MoMn3N4 [Amm2] | DFT-r2SCAN | magnetic moment per atom 0.0 μB per atom
blossite (copper pyrovanadate) | r2SCAN+U | magnetic moment per atom 0.0 μB per atom
NbCrP3 [Cm] | r2SCAN+rVV10 | magnetic moment per atom 0.0 μB per atom
AlInCo2O6 [C2] | r2SCAN+U | magnetic moment per atom 0.0 μB per atom
NiCoCr3SiC [F-43m] | DFT-r2SCAN (remark: the magnetic order is undecided) | magnetic moment per atom 0.1 μB per atom
CrGe2O6 [Fdd2] | r2SCAN+U (remark: the magnetic order is undecided) | magnetic moment per atom 0.2 μB per atom
VSnMnO6 [P2/c] | r2SCAN+U (remark: the magnetic order is undecided) | magnetic moment per atom 0.4 μB per atom
Zn2CrNb3C [Fd-3m] | DFT-PBEsol | magnetic moment per atom 0.2 μB per atom